Compound	Space group	Theory	K_0 [GPa]
Ba3Au2Hg2As4	P-3m1	MACE-MPA-0 (machine-learned potential)	48
RhCdIn	Imma	HSE03	101
Ti4CuAlN2	P-6m2	GGA-PBEsol	167
Hg3CdS2Se2	Cmm2	Stillinger-Weber (force field)	59
Ba3Ti2Se6	I4/mmm	MACE-MPA-0 (machine-learned potential)	39
SrLa2PbO6	R-3	GGA-PBEsol	83
Hg2Zn2Se3Te	R3m	GGA-PBEsol	53
Mn2Co3Ga	Cmmm	GGA-PBEsol	222